{"compound": "monoclinic Co1 Ge2 Ni7 Si2", "space_group": "Pm", "method": "DFT (PBEsol)", "computed band gap [eV]": 0.0}
{"compound": "Pt5Si3", "space_group": "Pbam", "method": "DFT (LDA)", "computed band gap [eV]": 0.0}
{"compound": "monoclinic H4 Si1", "space_group": "C2/c", "method": "r2SCAN0", "computed band gap [eV]": 8.6}
{"compound": "orthorhombic Co1 Y1", "space_group": "Cmcm", "system": "-3% uniaxial strain along [100]", "method": "PBEsol+DMFT", "computed band gap [eV]": 0.0}
{"compound": "tetragonal Bi2 Fe1", "space_group": "I4/mcm", "system": "spins up-up-down-down", "method": "rev-vdW-DF2", "computed band gap [eV]": 0.0}
{"compound": "tetragonal Cu2 Ga1 Sc2", "space_group": "P4/mbm", "method": "MS0", "computed band gap [eV]": 0.0}
{"compound": "cubic Kr", "space_group": "Fm-3m", "system": "at 2 GPa", "method": "HSE06+D3", "computed band gap [eV]": 8.9, "experiment": "Kr (solid, Fm-3m) at ambient pressure: band gap 11.7 eV (from Wannier series limit, n=2 and 3 lines, optical exciton series)"}
{"compound": "monoclinic Nb2 Re2 S7 Te1", "space_group": "Pm", "system": "+1.5% uniaxial strain along [010]", "method": "HSE06+D3", "computed band gap [eV]": 1.0}